| Compound | Space group | Case | Method | Remark | Result |
|---|---|---|---|---|---|
| PdPt4MnAs | P4/mmm, tetragonal | neutral interstitial Pd, cell size N_atoms = 28 | r²SCAN-L | - | density of states within about 0.4 eV of the Fermi level 0.404 states/eV per atom; spin polarisation near the Fermi level 25.95 %; net spin moment of the cell 17.76 μB; largest spin moment on one atom 4.096 μB |
| W4VSi10 | Fmmm, orthorhombic | (010)-oriented surface, d_slab = 7.8 Å | DFT-r2SCAN | - | mean distance to the nearest neighbour 2.518 Å; distance between the film's outermost nuclei 6.342 Å; shortest distance between two atoms 2.448 Å |
| PbZrCa2O6 | R3, rhombohedral | - | DFT-PBEsol | - | lattice constant a 5.684 Å; lattice constant c 14.53 Å; density 5.816 g/cm³; mean distance to the nearest neighbour 2.137 Å; mean distance from Ca to its 6 nearest neighbours 2.376 Å |
| Ga4N2PAs | Pm | neutral Ga-on-As antisite, 32-atom cell | DFT-r2SCAN | - | density of states within about 0.4 eV of the Fermi level 0.089 states/eV per atom |
| SrLi2AsH | Cmcm, orthorhombic | (100)-oriented surface, d_slab = 8.4 Å | HISS | - | theoretical band gap 2.2 eV |
| InNi2Te | Pbcm, orthorhombic | (100)-oriented surface, d_slab = 7.9 Å | DFT-HSE06 | doubtful: it includes the strain energy of another functional's geometry | surface energy 1.2 J/m2 |
| InSr3O | P6_3/mmc, hexagonal | (10-10)-oriented surface, d_slab = 12.6 Å | mBEEF | - | density of states within about 0.2 eV of the Fermi level 0.725 states/eV per atom |
| HfAg2Cs2Se4 | C222, orthorhombic | - | DFT-HSE06 | - | theoretical widest gap near the Fermi level 2.736 eV; theoretical gap between filled and empty levels 2.736 eV |